First-principles data

Within r2SCAN meta-GGA, HfScSb (space group No. 129) is found to have an enthalpy of formation of -0.77 eV per atom.

V3Si (space group Pm-3m) was studied in RPA@r2SCAN, where its enthalpy of formation equals -0.31 eV per atom. As measured, V3Si (A15, Pm-3n) has a formation enthalpy of -37 kcal/mol (298 K).

InAgPdPt (space group No. 47) was studied in HSE06 hybrid DFT, where its enthalpy of formation equals -0.49 eV per atom.

CuCNSe (space group P63mc) was studied in DFT (PBEsol), where its enthalpy of formation equals 0.30 eV per atom.

Within HSE06 hybrid DFT, Zr2CaSO8 (space group No. 65) is found to have an enthalpy of formation of -2.41 eV per atom.

Within HSE06 hybrid DFT, CaFe2I6 (space group C2/m) (remark: doubtful: it includes the strain energy of another functional's geometry) is found to have an enthalpy of formation of -1.09 eV per atom.

Within DFT-LDA, orthorhombic lanthanum orthotantalate (remark: doubtful: it includes the strain energy of another functional's geometry) is found to have an enthalpy of formation of -3.62 eV per atom.

Within revTPSS, Ag3NiMg2 (space group No. 166) (remark: doubtful: it includes the strain energy of another functional's geometry) is found to have an enthalpy of formation of 0.00 eV per atom.

Within SevenNet-l3i5 (machine-learned potential), NaScGeO4 (space group I-4) is found to have an enthalpy of formation of -2.30 eV per atom.

Pb2RuSrO6 (space group No. 148) was studied in HSE06 hybrid DFT, where its enthalpy of formation equals -1.30 eV per atom.

Within r2SCAN meta-GGA, Cu2Pt2Ba (space group No. 139) is found to have an enthalpy of formation of -0.35 eV per atom.

WAl6O12 (space group No. 148) was studied in HSE06 hybrid DFT (remark: doubtful: it includes the strain energy of another functional's geometry), where its enthalpy of formation equals -2.79 eV per atom.

Y6Zn3Al2Ga (space group Immm) was studied in DFT-LDA (remark: doubtful: it includes the strain energy of another functional's geometry), where its enthalpy of formation equals -0.45 eV per atom.

Within DFT (PBEsol), IrMo3 (space group No. 10) is found to have an enthalpy of formation of 0.04 eV per atom.

W3VCN3 (space group No. 38) was studied in MACE-MPA-0 (machine-learned potential), where its enthalpy of formation equals -0.35 eV per atom.

Within RPA@r2SCAN, CuNaC2 (space group No. 123) is found to have an enthalpy of formation of 0.22 eV per atom.

Within SCAN, W2HfN3 (space group No. 155) (remark: doubtful: it includes the strain energy of another functional's geometry) is found to have an enthalpy of formation of -0.78 eV per atom.

Within DFT (PBEsol), IrLaSb (space group No. 109) is found to have an enthalpy of formation of -0.80 eV per atom.

Within HSE06 hybrid DFT, WYBaKO6 (space group No. 216) is found to have an enthalpy of formation of -2.83 eV per atom.

Co2TaTiSi2 (space group No. 38) was studied in TM, where its enthalpy of formation equals -0.43 eV per atom.

Within DFT (PBEsol), HfTiRuPtSb2 (space group Cc) is found to have an enthalpy of formation of -0.78 eV per atom.

Within DFT (PBEsol), Nb2CaO5 (space group No. 59) is found to have an enthalpy of formation of -2.68 eV per atom.

Within rev-vdW-DF2, WNbSiC3 (space group No. 156) is found to have an enthalpy of formation of 0.21 eV per atom.

NbZr3Hf2N6 (space group No. 187) was studied in DFT-LDA (remark: doubtful: it includes the strain energy of another functional's geometry), where its enthalpy of formation equals -2.01 eV per atom.